Computed values

crystal, space group, case, theory, remark, result
(0001) surface of β-Si3N4 bearing 6.0 NH2 and 6.0 NH per square nanometer, -, "band of the twist of CH2 bonded to two C (mixed with the rock of CH3 bonded to C; bend of CH bonded to two C and Ru; one mode per cell) at the reacting site after the step N-H* + Ru(EtCp)(dmpd) → N-Ru(EtCp)* + Hdmpd (dmpd = 2,4-dimethylpentadienyl), 1.5 nm² supercell", rev-vdW-DF2, not checked against measurements; the product may have lower forms, IR intensity per cell with the field normal to the surface 0.9 km/mol
polar tetragonal (P4mm) BaTiO3(001) slab between the (001) faces of two short-circuited platinum electrodes, -, "17 cation planes, BaO-ended, fcc Pt electrodes strained onto the film, abrupt monodomain, outermost top-interface cations all exchanged for Pb, P oriented away from the top interface, counting starts at the interface the polarization points away from", r²SCAN+rVV10, not checked against measurements, out-of-plane polar displacement of cations relative to anions in cation layer 7 0.14 Å; out-of-plane polar displacement of cations relative to anions in cation layer 8 0.15 Å; out-of-plane polar displacement of cations relative to anions in cation layer 9 0.14 Å; out-of-plane polar displacement of cations relative to anions in cation layer 10 0.15 Å; out-of-plane polar displacement of cations relative to anions in cation layer 11 0.14 Å; out-of-plane polar displacement of cations relative to anions in cation layer 12 0.15 Å
the reaction RhCl(PF3)2* → Rh(PF3)2* + Cl* on Rh(211) precovered with 7.3 CO per nm², -, 1.78 nm² cell, rev-vdW-DF2, this method missed its lab check on clean surfaces' barriers; the clean surface's value is doubtful, "ΔΔE_TS (covered − clean, each vs. gas phase) 1.16 eV"
Mo/Si-terminated tetragonal MoSi2(110) with one Si atom 2.3 Å below the surface replaced by Pt, -, -, r²SCAN+rVV10 on rescaled rev-vdW-DF2 geometries, the same calculation in rev-vdW-DF2 missed its lab check on pure metals, "substitution energy E_sub (Pt on the Si site, elemental solid reference states) 2.24 eV; E_segr from a like site at 4.5 Å depth to this site (negative if exothermic) -0.28 eV"
wurtzite InN, No. 186, "Y on the In site, charge-neutral", DFT (PBEsol), -, d_Y–N (3 nearest N) 2.22 Å; Y–N distance (4th nearest N atom) 2.23 Å
"three-step thermal ALD of TiAl on aluminum-terminated γ-phase TiAl(110) with TiI4, Al(CH3)3 and H2 dosed in that order", -, "doses: 10 Pa for 2 s then 100 Pa for 10 s then 100 Pa for 10 s, with 5 s purges", a mean-field microkinetic model on rev-vdW-DF2 (worse than guessing on published processes), "this model missed its lab check; saturation is unsure, as dense layers rebuild the surface; no growth of TiAl, with solid TiC favoured; that may be false, as this functional puts deposition too far uphill", net areal density of Al atoms added per cycle at 300 °C 0.025 atoms/nm²; net areal density of Ti atoms added per cycle at 300 °C 0.00 atoms/nm²
galena (PbS), -, Ar at an interstitial site, hybrid DFT (HSE06), -, "nearest-neighbour Ar–Pb distance, charge state 0 2.93 Å"
"Be/Si co-substituted GaN in the layered hexagonal phase, kept flat, with cation-site fractions of 25% and 25%, respectively", -, "no applied stress, one SQS realization with cell contents Ga24Be12Si12N48", HSE06 on r²SCAN+rVV10 geometries, not checked against measurements, "energy difference from the wurtzite phase, E − E_wurtzite 482.0 meV per formula unit"